DFT results

DFT (LDA) run on monoclinic CsPS4 (#12) finished: depth of absorption at 30.4 nm by TDDFT = 213.9 nm, depth of absorption at 58.4 nm by TDDFT = 13.8 nm, reflectance at 30.4 nm by TDDFT = 0.26 %, reflectance at 58.4 nm by TDDFT = 9.7 %, depth of absorption at 30.4 nm over that at 58.4 nm = 15.5
DFT (LDA) run on tetragonal AlSiS4 (#82) finished: depth of absorption at 30.4 nm by TDDFT = 362.4 nm, depth of absorption at 58.4 nm by TDDFT = 20.6 nm, reflectance at 30.4 nm by TDDFT = 0.23 %, reflectance at 58.4 nm by TDDFT = 10.0 %, depth of absorption at 30.4 nm over that at 58.4 nm = 17.6